vdW-DF2 gives pyrrole adsorbed on TiN(111), with a full layer of O in the places of the next N (molecularly adsorbed at 1.08 per nm²) (remark: not checked against measurements; an idealized termination; a bond of the surface opens) an Ead (negative values indicate attraction to the surface) of -0.98 eV.

vdW-DF2 predicts that C2H6 on Mo(110) bearing a (2×1) half layer of O at threefold sites (molecularly adsorbed at 0.89 per nm²) (remark: not checked against measurements) has an Ead (negative values indicate attraction to the surface) of -0.25 eV.

RPBE-D3//r2SCAN+rVV10 predicts that CF on the hydroxylated (-111) facet of monoclinic-phase ZrO2 bearing 4.5 bridging OH nm⁻² (molecularly adsorbed at 0.75 per nm²) (remark: not checked against measurements; at best metastable, as a reacted form is lower in r2SCAN+rVV10; a bond of the surface opens) has an Ead (negative values indicate attraction to the surface) of -1.73 eV.

RPBE//rev-vdW-DF2 predicts that SiF2/Ti5Si3(0001) with mixed Si/Ti termination (remark: the same calculation in rev-vdW-DF2 missed its lab check; the program warned about an electronic state) has an adsorption energy, with more negative values meaning stronger binding of -1.95 eV and an energy of formation from HF(g), SiH4(g) and H2(g) of -2.83 eV.

HSE06-D3//r2SCAN+rVV10 gives PhSH adsorbed on α-cristobalite SiO2(101) with 4.9 single silanols per nm² (molecularly adsorbed at 0.61 per nm²) (remark: the same calculation in r2SCAN+rVV10 missed its lab check) an Ead (negative values indicate attraction to the surface) of -0.82 eV.

RPBE//rev-vdW-DF2 predicts that Al(N(CH3)2)2(iPr-amd) adsorbed on Al/Co-terminated CoAl(110) (iPr-amd: N,N'-diisopropylacetamidinate) (remark: the same calculation in rev-vdW-DF2 missed its lab check) has an adsorption energy, with more negative values meaning stronger binding of 0.51 eV and a formation energy referenced to solid Al and gas-phase CH4, NH3 and H2 of 12.23 eV.

optB88-vdW//rev-vdW-DF2 predicts that atomic F adsorbed on Rh(111) precovered with 13.9 F per nm² (1.01 nm² cell) (remark: the same calculation in rev-vdW-DF2 missed its lab check on clean surfaces) has an adsorption energy, with more negative values meaning stronger binding of -1.90 eV and a change in adsorption energy relative to the clean surface (positive = weaker binding) of 1.84 eV.

optB88-vdW//rev-vdW-DF2 predicts that SiCl2F2/RhSi(011) (MnP-type, Si-terminated, axes b < a < c) (remark: the same calculation in rev-vdW-DF2 missed its lab check) has an adsorption energy, with more negative values meaning stronger binding of -0.48 eV and a formation energy w.r.t. HF(g) + SiH4(g) + HCl(g) + H2(g) of -4.77 eV.

ωB97M-V//r2SCAN+rVV10 gives HexSH adsorbed on Si(100)-(2×1), with one Cl on each dimer atom (molecularly adsorbed at 0.85 per nm²) (remark: not checked against measurements) an Ead (negative values indicate attraction to the surface) of -0.51 eV.

CCSD(T)-corrected RPA+rSE//r2SCAN+rVV10 predicts that EtOH adsorbed on amorphous Si3N4 with 4.3 NH2 and 4.3 NH per nm² (molecularly adsorbed at 0.86 per nm²) (remark: not checked against measurements; one small patch, and a learned potential made the glass; the surface is metastable, as it has a lower form) has an Ead (negative values indicate attraction to the surface) of -0.73 eV.

r2SCAN+rVV10 gives 1,2,4-triazole adsorbed on bare Cu(111) (molecularly adsorbed at 1.14 per nm²) (remark: this method missed its lab check) an Ead (negative values indicate attraction to the surface) of -0.95 eV.

r2SCAN+rVV10 predicts that atomic Cl adsorbed on bare bixbyite In2O3(111) (coverage 0.56 per nm²) (remark: not checked against measurements) has an Ead (negative values indicate attraction to the surface) of -2.12 eV and an Ead referenced to 0.5 Cl2 of -0.81 eV.

rev-vdW-DF2//r2SCAN+rVV10 predicts that ZrCp(NMe2)3 adsorbed on fluorinated monoclinic HfO2(-111), with 18.3 F per nm² (molecularly adsorbed at 0.76 per nm²) (remark: not checked against measurements; partly dissociated, with a bond stretched by over 18%; the surface is metastable, as it has a lower form; a bond of the surface opens) has an Ead (negative values indicate attraction to the surface) of -1.75 eV.

RPBE//rev-vdW-DF2 predicts that CH3/NiAl(110) with mixed Al/Ni termination (remark: the same calculation in rev-vdW-DF2 missed its lab check) has an adsorption energy, with more negative values meaning stronger binding of -1.12 eV and an energy of formation from CH4(g) and H2(g) of 1.25 eV.

optB88-vdW//rev-vdW-DF2 gives CH3OH adsorbed on Si-terminated Mo3Si(110) (remark: the same calculation in rev-vdW-DF2 missed its lab check) an adsorption energy, with more negative values meaning stronger binding of -0.78 eV and an energy of formation from CH4(g), H2O(g) and H2(g) of 0.37 eV.

RPBE-D3//r2SCAN+rVV10 predicts that isobutane adsorbed on hydroxylated α-Al2O3(0001), with 15.3 bridging OH per nm² (molecularly adsorbed at 0.73 per nm²) (remark: not checked against measurements) has an Ead (negative values indicate attraction to the surface) of -0.43 eV.